DFT results

According to r2SCAN, MgPdCuZn (F$\bar{4}$3m, No. 216) has a λ$_{dip}$ (reflectance) of 410 nm and a reflectivity at the dip wavelength of 32 %.
At the r2SCAN+U shifted to the HSE06 gap level, AgTi(SO$_4$)$_2$ (C2/m, No. 12) shows an energy at which direct absorption first reaches 1 per micrometre of 3.32 eV, a calculated offset of the absorption onset above the band gap of 0.11 eV, an energy at which direct absorption first reaches 10 per micrometre of 5.65 eV, a direct-transition absorption coefficient α(589 nm) of 0.00 per μm and an ideal solar cell efficiency for a 0.5 μm thick absorber with direct absorption only of 0.6 %.
At the r2SCAN level, Zr$_2$BBi (P6$_3$/mmc, No. 194) shows an EFG tensor eigenvalue V$_{zz}$ for Zr of 2.37 ×10²¹ V/m², an asymmetry parameter η of the Zr EFG tensor of 0.00, an absolute value of the nuclear quadrupole coupling constant of zirconium of 10.1 MHz, a highest pure quadrupole resonance frequency of zirconium of 3.03 MHz, an EFG tensor eigenvalue V$_{zz}$ for B of 0.01 ×10²¹ V/m² and an EFG tensor eigenvalue V$_{zz}$ for Bi of -68.2 ×10²¹ V/m².
According to r2SCAN, MnFeAs (P$\bar{6}$2m, No. 189) has a resistivity–mean free path product along the worst axis of 40.0 ×10⁻¹⁶ Ω m².
According to r2SCAN+rVV10, AuTeSe$_4$ (C2/m, No. 12) has an imaginary part of the interband dielectric function at 0.5 eV of 11, an imaginary part of the interband dielectric function at 0.75 eV of 22, an imaginary part of the interband dielectric function at 1 eV of 27, an imaginary part of the interband dielectric function at 1.25 eV of 19, an imaginary part of the interband dielectric function at 1.5 eV of 16 and an imaginary part of the interband dielectric function at 2 eV of 17.
At the r2SCAN level, Pd$_2$PtAg$_2$Au$_2$ (C2/m, No. 12) shows a plasma frequency of 4.16 eV, a root-mean-square Fermi velocity of 4.81 ×10⁵ m/s, an interconnect figure of merit ρλ of 17.1 ×10⁻¹⁶ Ω m², a lowest Drude plasma frequency of 3.84 eV, a ħω_p (max) of 4.51 eV and a resistivity–mean free path product along the best axis of 14.9 ×10⁻¹⁶ Ω m².
According to r2SCAN+U, UMo$_2$O$_8$ (Pban, No. 50) has a U 6d electron count per atom (filled states) of 1.5, a uranium 6d band centre (filled states only, valence band top at zero) of -4.77 eV, a U 5f electron count per atom (filled states) of 2.5, a uranium 5f band centre (filled states only, valence band top at zero) of -2.34 eV, a Mo 4d electron count per atom (filled states) of 3.4 and a molybdenum 4d band centre (filled states only, valence band top at zero) of -5.48 eV.
At the r2SCAN level, MoRh$_4$Pt$_2$ (P1, No. 1) shows a resistivity–mean free path product along the worst axis of 19.9 ×10⁻¹⁶ Ω m².
According to HSE06, C$_{22}$H$_{20}$Mn$_2$N$_4$O$_{12}$P$_2$ (P$\bar{1}$, No. 2) has a calculated band gap of 3.03 eV.
At the r2SCAN+rVV10 level, K$_3$La$_3$HfS$_8$ (R$\bar{3}$m, No. 166) shows a V/N of 29.1 Å3/atom.
At the r2SCAN level, BaCuSeF (P4/nmm, No. 129) shows an electron DOS mass m$_{de}$ of 0.52 m_e, an effective density of states in the conduction band at 300 K of 9.4e+18 per cm³, an E$_{CB2}$ − E$_{CB1}$ of 0.27 eV, an effective mass of holes of 1.0 m_e, a valence band DOS mass of 3.6 m_e and a valence band effective density of states N$_v$ at 300 K of 1.7e+20 per cm³.
According to r2SCAN, BaH4I2O10·2H2O (C2/c) has an elastic tensor component C$_{44}$ of 35.2 GPa, an elastic tensor component C$_{55}$ of 9.5 GPa, an elastic tensor component C$_{66}$ of 22.3 GPa, an elastic tensor component C$_{15}$ of 7.4 GPa, an elastic tensor component C$_{25}$ of 2.2 GPa and an elastic tensor component C$_{35}$ of -6.5 GPa.
At the r2SCAN+SOC level, Cs$_2$Sr(TeO$_3$)$_2$ (R$\bar{3}$m, No. 166) shows a magnitude of the valence-band spin splitting of 0.00 meV, a VB spin-splitting coefficient α of 0.00 eV Å, an energy separation of the spin-split conduction bands of 0.00 meV and a spin-splitting coefficient α$_{CB}$ of 0.00 eV Å.
According to r2SCAN, Ca$_8$Ag$_2$Au (C2/m, No. 12) has an EFG tensor eigenvalue V$_{zz}$ for Ag of 4.33 ×10²¹ V/m² and an asymmetry parameter η of the Ag EFG tensor of 0.35.
According to r2SCAN, Mg$_4$Co (Ibam, No. 72) has a site-projected magnetic moment of Co of 1.55 μB.
At the r2SCAN+U shifted to the HSE06 gap level, Sr$_3$CaMnO$_6$ (R$\bar{3}$c, No. 167) shows an energy at which direct absorption first reaches 1 per micrometre of 4.09 eV, a calculated offset of the absorption onset above the band gap of 0.00 eV, an energy at which direct absorption first reaches 10 per micrometre of 4.10 eV, a direct-transition absorption coefficient α(589 nm) of 0.00 per μm and an ideal solar cell efficiency for a 0.5 μm thick absorber with direct absorption only of 0.0 %.